{"formula": "Ca2HfO4", "sg": "Pbam", "xc": "MACE-MPA-0 (machine-learned potential)", "shear modulus (Hill average) [GPa]": 68.12, "Young's modulus (Hill average) [GPa]": 173.8, "Poisson's ratio (Hill average)": 0.276, "longitudinal speed of sound in a polycrystal [km/s]": 6.219, "transverse speed of sound in a polycrystal [km/s]": 3.459, "elastic Debye temperature [K]": 482.3}
{"formula": "IrAsTe", "sg": "Pca21", "xc": "MACE-MPA-0+D3(BJ) (machine-learned potential)", "shear modulus (Hill average) [GPa]": 80.73, "Young's modulus (Hill average) [GPa]": 205.9, "Poisson's ratio (Hill average)": 0.276, "longitudinal speed of sound in a polycrystal [km/s]": 4.848, "transverse speed of sound in a polycrystal [km/s]": 2.698, "elastic Debye temperature [K]": 331.2}
{"formula": "TiNb3", "sg": "Fm-3m", "xc": "MACE-MPA-0 (machine-learned potential)", "shear modulus (Hill average) [GPa]": 6.60, "Young's modulus (Hill average) [GPa]": 19.47, "elastic constant C11 [GPa]": 170.4, "elastic constant C12 [GPa]": 114.9, "elastic constant C44 [GPa]": 0.94, "Poisson's ratio (Hill average)": 0.476, "measured": "Ti0.25Nb0.75 (alloy, Im-3m): Young's modulus 104 GPa (298 K, dynamic impact)"}
{"formula": "Br1 Cs1 F1", "sg": "I4/mmm, tetragonal", "xc": "HSE06 hybrid DFT", "shear modulus (Hill average) [GPa]": 6.65, "Young's modulus (Hill average) [GPa]": 17.65, "elastic constant C11 [GPa]": 23.52, "elastic constant C12 [GPa]": 10.59, "elastic constant C13 [GPa]": 11.38, "elastic constant C33 [GPa]": 45.08}
{"formula": "V12Ir3Rh", "sg": "Fm-3", "xc": "MACE-MPA-0 (machine-learned potential)", "shear modulus (Hill average) [GPa]": 97.96, "Young's modulus (Hill average) [GPa]": 255.1, "highest zone-centre vibration of the computed cell [cm⁻¹]": 211.1, "energy of mixing from V3Ir and V3Rh in the Pm-3n structure [meV/atom]": -0.669, "Poisson's ratio (Hill average)": 0.302, "longitudinal speed of sound in a polycrystal [km/s]": 5.882}
{"formula": "P3 Sb1", "sg": "R3, rhombohedral", "xc": "PET-OMat-S (machine-learned potential)", "shear modulus (Hill average) [GPa]": 24.01, "Young's modulus (Hill average) [GPa]": 54.95, "elastic constant C11 [GPa]": 55.46, "elastic constant C12 [GPa]": 7.55, "elastic constant C13 [GPa]": 8.91, "elastic constant C33 [GPa]": 72.13}
{"formula": "Al1 K1 Te2", "sg": "C2/c, monoclinic", "xc": "HSE06 hybrid DFT", "shear modulus (Hill average) [GPa]": 6.51, "Young's modulus (Hill average) [GPa]": 16.51, "Poisson's ratio (Hill average)": 0.269, "longitudinal speed of sound in a polycrystal [km/s]": 2.416, "transverse speed of sound in a polycrystal [km/s]": 1.359, "elastic Debye temperature [K]": 134.1}
{"formula": "Cu3 Zr4", "sg": "I4/mmm, tetragonal", "xc": "MACE-MPA-0 (machine-learned potential)", "shear modulus (Hill average) [GPa]": 40.80, "Young's modulus (Hill average) [GPa]": 108.4, "elastic constant C11 [GPa]": 155.6, "elastic constant C12 [GPa]": 74.84, "elastic constant C13 [GPa]": 92.08, "elastic constant C33 [GPa]": 123.1}
{"formula": "In2 Li1 Mg4 Na1 Se8", "sg": "Pm, monoclinic", "xc": "PET-OMAD-S (machine-learned potential)", "shear modulus (Hill average) [GPa]": 11.25, "Young's modulus (Hill average) [GPa]": 30.71, "highest zone-centre vibration of the computed cell [cm⁻¹]": 354.8, "Poisson's ratio (Hill average)": 0.365, "longitudinal speed of sound in a polycrystal [km/s]": 3.736, "transverse speed of sound in a polycrystal [km/s]": 1.722}
{"formula": "HfScMn4Al8", "sg": "P4/mmm", "xc": "MACE-MPA-0 (machine-learned potential)", "shear modulus (Hill average) [GPa]": 74.54, "Young's modulus (Hill average) [GPa]": 178.5, "highest zone-centre vibration of the computed cell [cm⁻¹]": 370.8, "energy of mixing from ScMn2Al4 and HfMn2Al4 in the I4/mmm structure [meV/atom]": 3.770, "Poisson's ratio (Hill average)": 0.198, "longitudinal speed of sound in a polycrystal [km/s]": 6.167}
{"formula": "CuGaOS", "sg": "P21/c", "xc": "SevenNet-0 (machine-learned potential)", "remark": "doubtful: it relaxed to a cell whose proportions differ from the given one's by over 8%", "shear modulus (Hill average) [GPa]": 15.13, "Young's modulus (Hill average) [GPa]": 38.31, "Poisson's ratio (Hill average)": 0.266, "longitudinal speed of sound in a polycrystal [km/s]": 3.280, "transverse speed of sound in a polycrystal [km/s]": 1.853, "elastic Debye temperature [K]": 238.2}
{"formula": "Al2 Au6 Cu1", "sg": "Fmmm, orthorhombic", "xc": "PET-OMat-S (machine-learned potential)", "shear modulus (Hill average) [GPa]": 21.86, "Young's modulus (Hill average) [GPa]": 61.87, "Poisson's ratio (Hill average)": 0.415, "longitudinal speed of sound in a polycrystal [km/s]": 3.227, "transverse speed of sound in a polycrystal [km/s]": 1.228, "elastic Debye temperature [K]": 162.8}